O (space group P42/mnm), at 3 GPa by ωB97X → maximum spin magnetic moment on a single atom 0.837 μ_B
MgMnBr₆ (space group P312, trigonal) by mTASK → maximum spin magnetic moment on a single atom 3.715 μ_B
LiY2RuO6 (space group C2/m), at 20 GPa by r²SCANh → maximum spin magnetic moment on a single atom 2.066 μ_B
Cu2NiSnO4 (space group P2/m), spins 90° spiral by AM05+U → maximum spin magnetic moment on a single atom 1.764 μ_B, total energy relative to the ferromagnetically initialised calculation -2.128 meV per Ni atom
Cs₂KVBr₆ (space group Fm3̄m, cubic), collinear AFM, moments changing sign from one (111) plane to the next by DFT (LDA) → maximum spin magnetic moment on a single atom 1.907 μ_B
ZnCrF₆ (space group R3̄, rhombohedral) by hybrid DFT (HSE06) → maximum spin magnetic moment on a single atom 1.735 μ_B
SrRh₂O₆ (space group P3̄1m, trigonal) by DFT (LDA) → maximum spin magnetic moment on a single atom 0.000 μ_B
MnAl2TiO6 (space group R3), +1% biaxial strain in the (0001) plane by r²SCAN+rVV10 (remark: not the ground state) → maximum spin magnetic moment on a single atom 4.227 μ_B, strain energy per atom 2.917 meV/atom, ⟨σ_∥⟩ (tension positive) 4.904 GPa